{"compound": "N at a subsurface interstitial site of Si-terminated NbSi2(10-12)", "system": "5 N adatoms per cell (4.9 nm⁻²), the most weakly bound one moved to its preferred site between 2.15 and 4.3 Å deep while the rest remain adsorbed", "method": "rev-vdW-DF2", "remark": "this method missed its lab check on pure metals", "relative energy vs. surface N [eV]": 1.54}
{"compound": "N at a subsurface interstitial site of Si-terminated TaSi2(10-12)", "system": "5 N adatoms per cell (4.9 nm⁻²), the most weakly bound one moved to its preferred site between 2.15 and 4.3 Å deep while the rest remain adsorbed", "method": "rev-vdW-DF2", "remark": "this method missed its lab check on pure metals", "relative energy vs. surface N [eV]": 1.73}
{"compound": "N at a subsurface interstitial site of Si-terminated MnP-structured RhSi(011)", "system": "b < a < c setting, least strongly bound N of an adlayer of 5.1 nm⁻² (4/cell), others kept on the surface, lowest-energy subsurface site ≤ 2.15 Å deep", "method": "RPBE on rescaled rev-vdW-DF2 geometries", "remark": "the same calculation in rev-vdW-DF2 missed its lab check on pure metals; reference state: metastable, as a structure with another adatom moved lies lower", "relative energy vs. surface N [eV]": 0.68}